Computed values

Formula	Space group	Method	Result
EuLuGe4N7	P63mc	r2SCAN	magnetic moment at the Eu site 6.88 Bohr magnetons
Na9GdGe4S12	C2	r2SCAN	magnetic moment at the Gd site 6.97 Bohr magnetons
Y2Mn12GaGe11	P6mm	r2SCAN	magnetic moment at the Ga site -0.08 Bohr magnetons
Ce2NiPuS5	Cmc21	r2SCAN	magnetic moment at the Ni site -0.75 Bohr magnetons; magnetic moment at the Pu site 4.59 Bohr magnetons
EuSn2Br6	R-3m	r2SCAN+rVV10	magnetic moment at the Eu site 6.87 Bohr magnetons
Rb3Cu2PdF9	P-3m1	r2SCAN	magnetic moment at the Cu site 0.66 Bohr magnetons; magnetic moment at the Pd site -1.23 Bohr magnetons
Fe2Co2Al	R-3m	r2SCAN	magnetic moment at the Fe site 2.84 Bohr magnetons; magnetic moment at the Co site 1.71 Bohr magnetons; magnetic moment at the Al site -0.10 Bohr magnetons
Na2Pb2OsO6	C2/m	r2SCAN	magnetic moment at the Os site 0.95 Bohr magnetons
ZrTi2Sb3	Pmc21	r2SCAN	magnetic moment at the Zr site 0.28 Bohr magnetons
Tl5AmS4	C2/m	r2SCAN+rVV10	magnetic moment at the Am site 5.84 Bohr magnetons
Na3Ce3CrO8	R-3m	r2SCAN+U	magnetic moment at the Ce site 0.64 Bohr magnetons; magnetic moment at the Cr site 2.53 Bohr magnetons
CeNiNpO6	P-31c	r2SCAN+U	magnetic moment at the Ce site 0.07 Bohr magnetons; magnetic moment at the Ni site 1.67 Bohr magnetons; magnetic moment at the Np site -1.07 Bohr magnetons; magnetic moment at the O site 0.08 Bohr magnetons
La4SnGeO	Cmcm	r2SCAN	magnetic moment at the Sn site -0.04 Bohr magnetons; magnetic moment at the Ge site -0.04 Bohr magnetons
AmSe2Br2	C2/m	r2SCAN+rVV10	magnetic moment at the Am site 6.18 Bohr magnetons; magnetic moment at the Se site -0.05 Bohr magnetons
VPt5Ge	P4/mmm	r2SCAN	magnetic moment at the V site 1.48 Bohr magnetons
Zr2FeZn3	R-3m	r2SCAN	magnetic moment at the Zr site -0.64 Bohr magnetons; magnetic moment at the Fe site 2.80 Bohr magnetons
CoRuSe4	P21/c	r2SCAN	magnetic moment at the Co site 1.20 Bohr magnetons; magnetic moment at the Ru site -0.09 Bohr magnetons
La5Zn2Sb	I4/mcm	r2SCAN	magnetic moment at the Zn site 0.06 Bohr magnetons
TiTa2Nb5	I4/mmm	r2SCAN	magnetic moment at the Ti site 0.55 Bohr magnetons
Cs5RbZnFeO5	Cm	r2SCAN+U	magnetic moment at the Fe site 3.24 Bohr magnetons
UPu2HfN4	P2/m	r2SCAN	magnetic moment at the U site -0.78 Bohr magnetons
NaTiP2O7	P21/c	r2SCAN+U	magnetic moment at the Ti site 0.70 Bohr magnetons
Sr2ZrRuO6	Fm-3m	r2SCAN	magnetic moment at the Ru site 1.13 Bohr magnetons; magnetic moment at the O site 0.08 Bohr magnetons
KNaAgF6	C2	r2SCAN	magnetic moment at the Ag site 0.38 Bohr magnetons